Calculated properties

Hg$_{3}$SnPb$_{2}$As$_{3}$Sb$_{3}$ [Cm, No. 8] was studied in PET-MAD-S 1.6 (machine-learned potential), where its ΔH$_{f}$ equals 0.1 eV per atom. Within PET-OMat-S (machine-learned potential), Mn6Al2BC [R-3m] is found to have a volume per atom of 11 Å³/atom. Within r²SCAN, Fe$_{5}$In [Cmmm, No. 65] is found to have a spin polarization ratio near the Fermi energy of -43.89 % and a largest local spin magnetic moment μ$_{spin}$ of 2.864 Bohr magnetons. delafossite AgAlO2 [R-3m] was studied in HSE, where its calculated lowest direct bandgap equals 4.196 eV and its median photon energy of the optical transitions equals 6.886 eV.